First-principles data

crystal	symmetry	case	functional	remark	(V_alloy − V_host) per Sb atom [Å^3]
indium phosphide (InP)	F-43m	ordered alloy with Sb substituting for 1 of 8 P atoms, neutral In8P7Sb supercell, space group F-43m	DFT-r2SCAN	good to about 1 Å³	17.4